Calculated properties

* monoclinic Ag2Al2SSe3 (C2): BEEF-vdW median photon energy of the optical transitions 5.529 eV